Simulation summary

Task: estimate the r2SCAN meta-GGA result for SmCrS3 (samarium chromium sulfide) (Pnma).
Answer: average electron effective mass 0.52 m_0

Q: What does r²SCAN+U give for Sr2MnPdO6 (strontium manganese palladium oxide) (R-3m)?
A: The average electron effective mass is 3.40 m_0.

Q: What does r²SCAN+rVV10 give for Tl6SeI4 (P4/mnc)?
A: The average electron effective mass is 0.24 m_0.

Task: estimate the r²SCAN+rVV10 result for Mg2CdZn2Te5 (magnesium cadmium zinc telluride) (I-4m2).
Answer: average electron effective mass 0.16 m_0